First-principles data

Crystal & Symmetry & Case & Theory & Remark & Surface energy [J/m²] \\
\hline
(010)-oriented ordered Ta0.5Nb0.5P surface & Pc, #7 & thickness t = 14.1 Å & r²SCAN & - & 2.42 \\
BeZnS2 & R3m & (11-20) surface, 5.4 Å film & PET-OMat-S (machine-learned potential) & - & 0.44 \\
γ-TiCu & P4/nmm & (001) surface, 11.9 Å film & EAM (force field) & - & 1.81 \\
(11-20)-oriented VScC2 surface & R-3m, #166 & thickness t = 6.1 Å & GGA-PBE & - & 2.28 \\
(11-20)-oriented GeSiCSn surface & R3m, #160 & thickness t = 5.6 Å & PET-OMAD-S (machine-learned potential) & - & 1.23 \\
MgZn3S2Se2 & P3m1 & (11-20) surface, 6.0 Å film & PBEsol+D3 & doubtful: it includes the strain energy of another functional's geometry & 0.70 \\
(100)-oriented ordered PbS0.5Se0.5 surface & P4/nmm, #129 & thickness t = 8.6 Å & GGA-PBEsol & - & 0.33 \\
(001)-oriented ordered Sc0.6Al0.4N surface & Immm, #71 & thickness t = 15.2 Å & GGA-PBEsol & - & 2.77 \\
La3LuO6 & Cm & (010) surface, 3.8 Å film & r²SCAN+D3(BJ) & doubtful: it includes the strain energy of another functional's geometry & 1.06 \\
Si3CGe2 & P3m1 & (11-20) surface, 3.6 Å film & GGA-PBE & doubtful: it includes the strain energy of another functional's geometry & 0.42 \\
(11-20)-oriented Zn3SSeTe surface & P3m1, #156 & thickness t = 8.2 Å & Stillinger-Weber (force field) & - & 0.84 \\
(111)-oriented fluorite cadmium fluoride surface & Fm-3m, #225 & thickness t = 12.7 Å & GGA-PBEsol & doubtful: it includes the strain energy of another functional's geometry & 0.61 \\
(11-20)-oriented ordered CdSe0.2Te0.8 surface & R3m, #160 & thickness t = 4.6 Å & SevenNet-0 (machine-learned potential) & - & 0.13 \\
BaAu2PbO4 & C2/m & (010) surface, 3.8 Å film & revPBE & doubtful: it includes the strain energy of another functional's geometry & 0.34 \\
Na3Pb2 & C2/m & (110) surface, 10.1 Å film & PET-OMat-S (machine-learned potential) & - & 0.16 \\
(100)-oriented Zn2CdO3 surface & C2, #5 & thickness t = 15.3 Å & MACE-MPA-0 (machine-learned potential) & - & 0.80 \\
(11-20)-oriented TiSi3C4 surface & P3m1, #156 & thickness t = 7.8 Å & r²SCAN & - & 2.39 \\
Fe2NiNO & I4mm & (110) surface, 7.9 Å film & PET-OMat-S (machine-learned potential) & - & 0.74 \\
(010)-oriented ordered NbAs0.5P0.5 surface & Imm2, #44 & thickness t = 8.5 Å & SCAN & doubtful: it includes the strain energy of another functional's geometry & 2.68 \\
(010)-oriented Cr3VB3C surface & Amm2, #38 & thickness t = 4.4 Å & PET-OMat-S (machine-learned potential) & - & 3.58 \\
(100)-oriented ε-Sn2Au surface & - & thickness t = 10.4 Å & GGA-PBE & doubtful: it includes the strain energy of another functional's geometry & 0.49 \\
L12 AuCu3 & Pm-3m & (111) surface, 12.9 Å film & GGA-PBEsol & - & 1.42 \\
(11-20)-oriented ordered Cd0.5Hg0.5Se surface & P3m1, #156 & thickness t = 4.3 Å & GGA-PBEsol & - & 0.20 \\
epsilon-Ag3Sn & Pmmn & (100) surface, 9.5 Å film & LDA & doubtful: it includes the strain energy of another functional's geometry & 0.90 \\
(100)-oriented MoWVSi6 surface & Fmm2, #42 & thickness t = 9.0 Å & PET-MAD-S 1.6 (machine-learned potential) & - & 2.31 \\
(110)-oriented TiCo surface & Pm-3m, #221 & thickness t = 8.3 Å & GGA-PBE & doubtful: it includes the strain energy of another functional's geometry & 1.67 \\
(010)-oriented In2Cu3ScO6 surface & C2/m, #12 & thickness t = 14.8 Å & PBE+U & doubtful: it includes the strain energy of another functional's geometry & 0.95 \\
(100)-oriented ordered Zr0.5Ti0.5Si surface & Pmn21, #31 & thickness t = 3.7 Å & LDA & doubtful: it includes the strain energy of another functional's geometry & 2.23 \\
(11-20)-oriented VAl surface & P-6m2, #187 & thickness t = 4.1 Å & GGA-PBE & doubtful: it includes the strain energy of another functional's geometry & 1.76 \\
Ti2CO & R-3m & (10-10) surface, 4.3 Å film & GGA-PBE & doubtful: it includes the strain energy of another functional's geometry & 3.01 \\
(11-20)-oriented AlInSc2N4 surface & P3m1, #156 & thickness t = 6.9 Å & PET-OMAD-S+D3(BJ) (machine-learned potential) & - & 1.89 \\
(10-10)-oriented aluminum nitride surface & - & thickness t = 10.7 Å & PET-OMat-S (machine-learned potential) & - & 2.16 \\